orthorhombic WVTa (space group Imma); r2SCAN; average interband ε₂ between 800 and 2500 nm: 25
orthorhombic Hf₃GeB (space group Cmcm); r2SCAN; average interband ε₂ between 800 and 2500 nm: 27
hexagonal Zn₃Co₂Ti₃ (space group P6̄2m); r2SCAN; average interband ε₂ between 800 and 2500 nm: 44
tetragonal Rh₅Zr₃Si₂ (space group P4/mbm); r2SCAN; average interband ε₂ between 800 and 2500 nm: 28
orthorhombic In₂Ti (space group Cmmm); r2SCAN; average interband ε₂ between 800 and 2500 nm: 32
monoclinic Sc₅PTe₅ (space group C2/m); r2SCAN+rVV10; average interband ε₂ between 800 and 2500 nm: 5.6
rhombohedral Ir₂Ta₃Ti₃ (space group R32); r2SCAN; average interband ε₂ between 800 and 2500 nm: 50
tetragonal ZnAuAg₂Mg₂Sc₂ (space group P4̄m2); r2SCAN; average interband ε₂ between 800 and 2500 nm: 35
orthorhombic Sn₄Zn₄Y₃ (space group Immm); r2SCAN; average interband ε₂ between 800 and 2500 nm: 28
orthorhombic YbSmSe₃ (space group Cmcm); r2SCAN+rVV10; average interband ε₂ between 800 and 2500 nm: 5.6
PtAg3Au4 (space group Immm); r2SCAN; average interband ε₂ between 800 and 2500 nm: 31
hexagonal Ga₃Rh₂NiHf₃ (space group P6̄2m); r2SCAN; average interband ε₂ between 800 and 2500 nm: 25
CaRhSb2 (space group R3m); r2SCAN+rVV10; average interband ε₂ between 800 and 2500 nm: 18
CoSb2 (space group Pnnm); r2SCAN; average interband ε₂ between 800 and 2500 nm: 9.0
orthorhombic Co₃Hf₂Si₄ (space group Cmce); r2SCAN; average interband ε₂ between 800 and 2500 nm: 32
Y5CuAl4 (space group P4/mmm); r2SCAN; average interband ε₂ between 800 and 2500 nm: 26